Computed values

## NbW$_{4}$Mo (space group Amm2), (010)-oriented surface, 9.5-Å-thick slab
HSEsol results
remark: doubtful: the cells may differ in a second way, such as a distortion that only some of them made, so their differences needn't come from the stated change
E$_{vac}$ − E$_{F}$: 4.35 eV

## Ti5TaN6 (space group C2/m), (010) surface, 13.5 Å film
DFT-PBEsol results
surface energy γ: 2.81 J/m²

## Ga$_{2}$Al$_{2}$SbP$_{3}$ (space group Pm)
DFT-PBEsol results
electron effective mass m*: 0.15 m_0

## TbTlSe$_{2}$ (space group R$\bar{3}$m)
PET-OMat-S (machine-learned potential) results
enthalpy of formation: -1.40 eV per atom

## Ca2SnO4 (space group Pbam), As substituting for O (4-fold site), 1 in 16
DFT (r2SCAN) results
substitutional energy: 6.55 eV

## Nb$_{3}$Se$_{2}$, neutral niobium-site vacancy (10-fold site) in a sheet, supercell of 45 atoms, under niobium-rich conditions
DFT-PBEsol results
remark: doubtful
defect formation energy: 2.29 eV

## RbZnInAs$_{2}$ (space group C2/m), (100)-oriented surface, 13.5-Å-thick slab
PET-OMAD-S (machine-learned potential) results
surface energy γ: 0.40 J/m²

## BaCaAs$_{2}$ (space group P$\bar{6}$m2), (11$\bar{2}$0)-oriented surface, 9.5-Å-thick slab
DFT (r2SCAN) results
E$_{vac}$ − E$_{F}$: 2.57 eV

## Ba$_{2}$RuIrGa$_{6}$ (space group Fm$\bar{3}$m), gold atom occupying a ruthenium lattice site, 1 out of 4
DFT (LDA) results
density of states within about 0.4 eV of the Fermi energy: 0.387 states/eV per atom

## Rb2Tl4TaNbSe8 (space group P-42m)
DFT (LDA) results
atomic volume: 29.4 Å³ per atom

## Nb$_{4}$Mo$_{2}$SiGe$_{3}$ (space group Amm2)
DFT-PBEsol results
enthalpy of formation: -0.43 eV per atom

## SrRuP$_{2}$O$_{8}$ (space group C2/m), arsenic atom occupying a phosphorus lattice site, 1 out of 6
hybrid DFT (HSE06) results
remark: doubtful
calculated largest eigenvalue gap in the neighborhood of the Fermi level: 1.968 eV

## Al5P4Sb (space group I-4), (100) surface, 8.8 Å film
BLYP+D3 results
EA: 3.94 eV

## ZrTe (zirconium monotelluride) (space group P$\bar{6}$m2), selenium atom occupying a tellurium lattice site, 1 out of 18
DFT (r2SCAN) results
unit-cell edge length a: 3.793 Å
cell parameter along the c axis: 3.859 Å
average distance from the dopant site to its 6 nearest neighbors: 2.843 Å
per-atom volume change ΔV/V$_{0}$: -0.897 %

## Hf$_{2}$Au$_{3}$ (space group I4/mmm), (110)-oriented surface, 9.8-Å-thick slab
GAM results
calculated electronic band gap: 0.00 eV

## Ta2NbMoS8 (space group Pmm2)
HSE06+D3(BJ) results
density of states within about 0.4 eV of the Fermi energy: 0.388 states/eV per atom

## BaCaGe (space group Pnma)
hybrid DFT (HSE06) results
unit-cell edge length a: 8.590 Å
lattice parameter b: 5.105 Å
cell parameter along the c axis: 9.230 Å
mass density: 4.103 g cm⁻³
average nearest-neighbour interatomic distance: 3.220 Å
mean separation ⟨d⟩ between calcium and its 4 closest neighbors: 3.138 Å

## L12 PdCu$_{3}$, ruthenium atom occupying a palladium lattice site, 1 out of 8
DFT (r2SCAN) results
substitutional energy: 1.78 eV

## Y3Sc2InN6 (space group C2/m), (100) surface, 10.0 Å film
r²SCAN+D3(BJ) results
ionization energy: 3.22 eV

## Ca$_{3}$PdAl$_{3}$Ge$_{2}$ (space group P$\bar{6}$2m)
MACE-MPA-0 (machine-learned potential) results
atomic volume: 20.8 Å³ per atom

## MgMoN$_{2}$ (space group P6$_{3}$/mmc)
DFT-PBEsol results
calculated E$_{g}$^dir: 1.648 eV

## NaIrS2 (space group R-3m), neutral Na vacancy, 28-atom cell
DFT (r2SCAN) results
average outward displacement of the defect's nearest neighbors: 0.006 Å
max. displacement of host atoms: 0.085 Å

## TaSn$_{3}$S$_{2}$Se$_{6}$ (space group P2/m)
DFT (LDA) results
remark: doubtful: it includes the strain energy of another functional's geometry
enthalpy of formation: -0.47 eV per atom

## RhPtPd$_{4}$ (space group C2/m), (001)-oriented surface, 4.2-Å-thick slab
hybrid DFT (HSE06) results
density of states within about 0.2 eV of the Fermi energy: 1.030 states/eV per atom